With r2SCAN+rVV10, we obtain for the etch step *SbH + HF(g) → F (on 1 Ga) + *SbH-H (HF splitting its H-F bond; once the site has reacted with 1 HF) on bare GaSb(110) (1.58 nm² cell) an interatomic distance between the newly bonded Sb and H atoms in the product of 1.70 angstrom.